According to transition-state theory on rev-vdW-DF2//r²SCAN+rVV10, the reaction Ru(tmm)(CO)3 → Ru(tmm)(CO)2* + CO* (Ru(tmm)(CO)3 = tricarbonyl(trimethylenemethane)ruthenium) at a full inhibitor layer of diethyl sulfide (bound by Et2S → C2H5S* + C2H5*; 2.2 per nm²), less one molecule per cell, on clean TiN(100) (1.78 nm² cell, gas at 10 Pa) (remark: not checked against measurements; from a constrained structure, not a true saddle; the product can fall back, so it assumes a further step that takes 1 s; with estimated vibrations) has a log10(r_net / s⁻¹) per site at 150 °C, competing reactions neglected of -5.3, a log10(r_net / s⁻¹) per site at 250 °C, competing reactions neglected of -6.9 and a log10(r_net / s⁻¹) per site at 350 °C, competing reactions neglected of -7.9.
At the transition-state theory on optB88-vdW//r²SCAN+rVV10 level, the reaction O-H* + MoO2Br2 → O-MoO2Br* + HBr on OH-terminated disordered RuO₂ layer on Ru(0001) at 3.8 OH/nm², modelling native ruthenium oxide (1.57 nm² cell, gas at 10 Pa) (remark: r2SCAN+rVV10 missed its lab check on sticking probabilities; its electronic state is in doubt; one patch of a glass that a learned potential made) shows a log10 of the fraction of impinging molecules that react at 250 °C of 0.0.
According to rev-vdW-DF2//r²SCAN+rVV10, the reaction CoCp2 → Co(C5H5)* + C5H5* (CoCp2 = bis(cyclopentadienyl)cobalt) at a full inhibitor layer of aniline (bound by aniline → C6H6N* + ½ H2; 2.0 per nm²), less one molecule per cell, on clean Co(0001) (1.47 nm² cell) (remark: not checked against measurements; from a constrained structure, not a true saddle; the top may be a constrained point on the way into the layer) has a ΔE_TS (vs. separated reactants) of -0.46 eV and a change in transition-state energy on inhibition, inhibited minus uninhibited, most favourable site on each surface of 0.40 eV.
At the rev-vdW-DF2//r²SCAN+rVV10 level, the reaction C7H18NSi* → CH2* + C6H16NSi* at a full inhibitor layer of (diethylamino)trimethylsilane (bound by SiMe3(NEt2) → SiC7H18N* + ½ H2; 2.0 per nm²) on bare W(110) (1.48 nm² cell) (remark: r2SCAN+rVV10 missed its lab check on layers' densities and losses; the products may lie far above their lowest places) shows a ΔE_rxn (adsorbed products) of -0.50 eV.
According to optB88-vdW//r²SCAN+rVV10, HfCl4 adsorbed on a full inhibitor layer of p-toluidine (bound by toluidine → C7H8N* + ½ H2; 1.9 per nm²) on clean Ru(0001) (1.57 nm² cell) (remark: not checked against measurements) has a molecular E_ads, negative for exothermic adsorption of -1.07 eV.
At the transition-state theory on HSE06-D3(BJ)//r²SCAN+rVV10 level, the reaction O-[C4H12NSi]* + Hf(NMe2)4 → O-Hf(NMe2)3* + [C4H12NSi]NMe2 (Hf(NMe2)4 = tetrakis(dimethylamido)hafnium) at a full inhibitor layer of bis(dimethylamino)dimethylsilane (bound by SiMe2(NMe2)2 + H* → SiC4H12N* + C2H7N; 1.7 per nm²) on amorphous HfO₂ with 6.7 OH/nm² (1.19 nm² cell, gas at 10 Pa) (remark: not checked against measurements; a higher saddle may lie on the way; an unconfirmed saddle; one patch of a glass that a learned potential made; other bonds change too; with estimated vibrations) shows a log10 of the rate constant from the adsorbed state in s⁻¹ at 250 °C of -10.4.
At the transition-state theory on optB88-vdW//r²SCAN+rVV10 level, Mo(CO)6 adsorbed on a full inhibitor layer of benzenethiol (bound by PhSH → C6H5S* + ½ H2; 2.0 per nm²), less one molecule per cell, on clean Mo(110) (1.54 nm² cell) (remark: not checked against measurements; the adsorbed molecule has taken so much charge that it has all but reacted; with estimated vibrations) shows an Arrhenius activation energy E_a,des for desorption of the intact molecule, T = 250 °C of 4.62 eV, a log10 of the rate constant for non-dissociative desorption in s⁻¹ at 150 °C of -34.6, a log10 of the rate constant for non-dissociative desorption in s⁻¹ at 250 °C of -24.0 and a log10 of the rate constant for non-dissociative desorption in s⁻¹ at 350 °C of -16.9.
At the transition-state theory on optB88-vdW//r²SCAN+rVV10 level, the reaction C8H11O3Si* + H2 → C8H12O3Si + H* at a full inhibitor layer of trimethoxy(phenyl)silane (bound by SiPh(OMe)3 + H* → SiC8H11O2* + CH4O; 1.8 per nm²) on amorphous Al₂O₃ with 7.2 OH/nm² (1.11 nm² cell, gas at 10 Pa) (remark: r2SCAN+rVV10 missed its lab check on layers' densities and losses; crowded by its periodic images; one patch of a glass that a learned potential made; other bonds change too; the slab has a lower form; with estimated vibrations) shows a log10(r_net / s⁻¹) per site at 150 °C, competing reactions neglected of -29.8, a log10(r_net / s⁻¹) per site at 250 °C, competing reactions neglected of -22.3, a log10(r_net / s⁻¹) per site at 350 °C, competing reactions neglected of -17.3 and a log10(r_net / s⁻¹) per site at 450 °C, competing reactions neglected of -13.7.
At the HSE06-D3(BJ)//r²SCAN+rVV10 level, the reaction Ru(EtCp)* + H2 → RuH* + EtCpH on methylated amorphous SiO2 (a model of SiOCH), with 2.8 Si-CH3 and 1.4 OH per nm², carrying the product of O-H* + Ru(EtCp)(NC4H4) → O-Ru(EtCp)* + pyrrole (1.45 nm² cell) (remark: not checked against measurements; from a constrained structure, not a true saddle; one patch of a glass that a learned potential made; the adsorbed and transition states count from slightly different forms of the surface; the reference surface relaxed to a lower form; the slab may have a lower form) shows an activation energy from the adsorbed state of 1.20 eV.
At the r²SCAN+rVV10 level, the reaction Ru(dmpd)* + H2 → RuH(dmpd)* + H* (with that H on an atom that held the fragment) on Cu2O(100) with 5.6 bridging OH per nm² (a model of copper's native oxide), carrying the product of O-H* + Ru(dmpd)2 → O-Ru(dmpd)* + Hdmpd (1.43 nm² cell) (remark: an unconfirmed saddle; the precursor's own reaction is doubtful; the reference surface relaxed to a lower form) shows a d_TS(H–O) of the bond formed in the reaction of 1.93 angstrom, a d_TS(Ru–H) of the bond formed in the reaction of 1.89 angstrom, a transition-state distance of the cleaved H-H bond of 0.81 angstrom and a lower bound for the imaginary normal-mode frequency of the first-order saddle point of 53 1/cm.
According to transition-state theory on ωB97M-V//r²SCAN+rVV10, H2 adsorbed on O-Mo(NtBu)2(NMe2)* on amorphous Ta₂O₅ (4.7 OH nm⁻²) formed from (tBuN)2(NMe2)2Mo and O-H* by HNMe2 elimination (1.27 nm² cell) (remark: not checked against measurements; one patch of a glass that a learned potential made; the reference surface relaxed to a lower form; the slab has a lower form) has a log10 of the rate constant for non-dissociative desorption in s⁻¹ at 150 °C of 12.9, a log10 of the rate constant for non-dissociative desorption in s⁻¹ at 250 °C of 12.9, a log10 of the rate constant for non-dissociative desorption in s⁻¹ at 350 °C of 12.9 and a log10 of the rate constant for non-dissociative desorption in s⁻¹ at 450 °C of 12.8.
According to ωB97M-V//r²SCAN+rVV10, the reaction Si-H* + Ru(dmbd)(CO)3 → Si-Ru(CO)3(dmbd·H)* (Ru(dmbd)(CO)3 = tricarbonyl(2,3-dimethylbutadiene)ruthenium) on (2×1)-reconstructed Si(100) with each dimer capped by one OH and one H (OH groups all on the same side of the row) (1.18 nm² cell) (remark: r2SCAN+rVV10 missed its lab check on barriers; the saddle may be that of another motion) has an activation energy from the adsorbed state of 1.60 eV and a ΔE_TS (vs. separated reactants) of 0.88 eV.
At the optB88-vdW//r²SCAN+rVV10 level, the reaction O-H* + Ru(tmm)(CO)3 → O-Ru(CO)3(tmm·H)* (Ru(tmm)(CO)3 = tricarbonyl(trimethylenemethane)ruthenium) at a full inhibitor layer of bis(dimethylamino)dimethylsilane (bound by SiMe2(NMe2)2 + H* → SiC4H12N* + C2H7N; 2.0 per nm²), less one molecule per cell, on amorphous MoO₃ with an OH density of 4.1 nm⁻², as a model of native Mo oxide (1.46 nm² cell) (remark: not checked against measurements; an unconfirmed saddle; one patch of a glass that a learned potential made) shows a ΔE_TS (vs. separated reactants) of 0.26 eV, an activation energy from the adsorbed state of 1.41 eV and a change in transition-state energy on inhibition, inhibited minus uninhibited, most favourable site on each surface of 0.26 eV.
At the transition-state theory on rev-vdW-DF2//r²SCAN+rVV10 (no better than guessing on published processes) level, the initial uptake of Mo(CO)6 with no inhibitor on Si(110), with one H on each top Si atom versus amorphous SiO2 with 4.1 OH per nm² (precursor at 10 Pa) (remark: this method missed its lab check on sticking probabilities; first steps on ideal surfaces, not a film's selectivity; one patch of a glass that a learned potential made; the slab has a lower form; this approach missed its lab check on selectivity) shows a base-10 logarithm of the uptake rate on H-passivated Si(110) divided by that on SiO₂ at 150 °C of -7.0, a base-10 logarithm of the uptake rate on H-passivated Si(110) divided by that on SiO₂ at 250 °C of -5.5 and a base-10 logarithm of the uptake rate on H-passivated Si(110) divided by that on SiO₂ at 350 °C of -4.4.
At the r²SCAN+rVV10 level, the reaction MoOCl4 → MoOCl3* + Cl* (opening one of the surface's Si-Ge bonds) on Si₀.₅Ge₀.₅(100) with OH on each dimer's Si and H on its Ge, on alternate sides of the row (1.22 nm² cell) (remark: one random arrangement of the alloy; the saddle covers only part of the step; the saddle may be that of another motion) shows a d_TS(Mo–Ge) of the bond formed in the reaction of 3.79 angstrom, a d_TS(Cl–Si) of the bond formed in the reaction of 2.32 angstrom, a d_TS(Mo–Cl) of the bond cleaved in the reaction of 2.53 angstrom, a d_TS(Ge–Si) of the bond cleaved in the reaction of 3.78 angstrom and a lower bound for the imaginary normal-mode frequency of the first-order saddle point of 63 1/cm.
At the optB88-vdW//r²SCAN+rVV10 level, MoCl5 adsorbed on β-Si₃N₄(0001) slab with coverages of 6.0 nm⁻² for Si-H and 6.0 nm⁻² for NH (1.50 nm² cell) (remark: not checked against measurements; includes a rearrangement of the surface; the adsorbed molecule has a nearly broken bond) shows a molecular E_ads, negative for exothermic adsorption of -0.54 eV.
At the transition-state theory on r²SCAN+rVV10 level, tricarbonyl(trimethylenemethane)ruthenium adsorbed on a full inhibitor layer of 1,3-diisopropylimidazol-2-ylidene (bound by IiPr → IiPr*; 1.3 per nm²), less one molecule per cell, on clean Cu(111) (1.48 nm² cell, gas at 10 Pa) (remark: not checked against measurements; with estimated vibrations) shows a log10 θ_mol,eq (fractional, non-reactive) at 250 °C of -3.0.
At the transition-state theory on optB88-vdW//r²SCAN+rVV10 level, H2O adsorbed on a full inhibitor layer of bis(dimethylamino)dimethylsilane (bound by SiMe2(NMe2)2 → SiC6H17N2* + ½ H2; 1.2 per nm²) on clean Pt(111) (1.67 nm² cell, gas at 10 Pa) (remark: r2SCAN+rVV10 missed its lab check on layers' densities and losses) shows a log10 θ_mol,eq (fractional, non-reactive) at 250 °C of -5.4.
At the r²SCAN+rVV10 level, H2 adsorbed on a full inhibitor layer of trimethoxy(propyl)silane (bound by Si(nPr)(OMe)3 + H* → SiC5H13O2* + CH4O; 2.0 per nm²) on amorphous WO3 with 4.1 OH per nm² (a model of tungsten's native oxide) (1.46 nm² cell) (remark: one patch of a glass that a learned potential made) shows a change in the cell's dipole moment on adsorption (positive if its positive end points outward) of -0.03 e Å, a ZPE correction to the adsorption energy of 0.05 eV and a harmonic-limit adsorption entropy at 250 °C, 1 bar of -69 J/(mol K).
According to transition-state theory on optB88-vdW//r²SCAN+rVV10, the reaction Hf(NMe2)4 → C8H23HfN4* + H* (by C-H scission; Hf(NMe2)4 = tetrakis(dimethylamido)hafnium) at a full inhibitor layer of butanethiol (bound by BuSH → C4H9S* + H*; 2.5 per nm²), less one molecule per cell, on bare TiC(100) (1.21 nm² cell, gas at 10 Pa) (remark: not checked against measurements; crowded by its periodic images; with estimated vibrations) has a log10 of the rate constant from the adsorbed state in s⁻¹ at 250 °C of -5.9.
At the transition-state theory on optB88-vdW//r²SCAN+rVV10 (no better than guessing on published processes) level, the initial uptake of tetraisopropoxohafnium with no inhibitor on TiN(111) having a complete layer of O at the next N positions with H on one O in three, as against amorphous SiO₂ with 4.1 OH/nm² (precursor at 10 Pa) (remark: r2SCAN+rVV10 missed its lab check on sticking probabilities; first steps on ideal surfaces, not a film's selectivity; one patch of a glass that a learned potential made; the slab has a lower form; this approach missed its lab check on selectivity; uptake on oxidised TiN may be too high) shows a log₁₀ of the uptake-rate ratio of oxidized TiN to SiO₂ at 150 °C of 0.0, a log₁₀ of the uptake-rate ratio of oxidized TiN to SiO₂ at 250 °C of 0.0 and a log₁₀ of the uptake-rate ratio of oxidized TiN to SiO₂ at 350 °C of 0.0.